Calculated properties

formula & case & theory & remark & net Co deposition per ALD cycle at 200 °C [atoms/nm²] & net Si deposition per ALD cycle at 200 °C [atoms/nm²] \\
\hline
thermal ALD of CoSi2 on Si-terminated CoSi2(111) from Co(acac)2, then Si3H8 & doses: 10 Pa for 2 s then 100 Pa for 10 s, with 5 s purges, acac: acetylacetonate & a mean-field microkinetic model on r2SCAN+rVV10//rev-vdW-DF2 (worse than guessing on published processes) & this model missed its lab check; growth from the precursor alone may be false; the model has no sink for the precursor's carbon, so any that stays limits growth; the precursor may be bound too weakly, as this method favours another spin; saturation is unsure, as dense layers rebuild the surface; no growth of CoSi2, with solid C favoured; that may be false, as this functional puts deposition too far uphill & 0.00 & 0.00 \\
thermal-mode ALD of CoSi, step 1 CoCl2, step 2 Si3H8, on the CoSi(100) growth surface with both Co and Si in the terminating layer & doses: 10 Pa for 2 s then 100 Pa for 10 s, with 5 s purges & a mean-field microkinetic model on rev-vdW-DF2 (worse than guessing on published processes) & this model missed its lab check; growth from the precursor alone may be false; some by-products' volatility is assumed; self-limited growth, off the film's composition; growth may be false, as a reactant would probably just condense & 9.9 & 20 \\